First-principles data

formula; space group; case; functional; calculated electronic band gap [eV]
AlBP2; P-4m2; -1.5% uniaxial strain along [110]; r2SCAN0; 2.01
SrAl4S7; C2/c; -; CAM-B3LYP; 6.84
Lu3Sc3TaO12; R3; -; HSE03; 0.00
SrHg2Al2; Fmmm; -; DFT-HSE06; 0.00
ordered AgAlSeTe0.5S0.5; P1; -; DFT-r2SCAN; 1.83
Ag2ZnSiO4; Pc; +1.5% biaxial strain in the (001) plane; DFT-PBEsol; 0.57
Pb2SnZnS4; Pm; -; TASK; 2.29
Y3AgZn3Si2; P-62m; -; DFT-HSE06; 0.00
GaAl4PSb4; R3m; +3% biaxial strain in the (0001) plane; HSEsol; 0.61
Co2AgAl3; P4/mmm; -; DFT-HSE06; 0.00
ordered GaTe0.75Se0.25; P3m1; +2.25% shear strain between [0001] and [11-20]; HSE06+D3; 1.10
BaZn2O3; Immm; -; DFT-r2SCAN; 2.11